Calculated properties

According to PET-OMAD-S (machine-learned potential), ZrTa<sub>3</sub>Zn<sub>2</sub> in Fmm2 has a ΔE<sub>f</sub> of -0.01 eV atom⁻¹.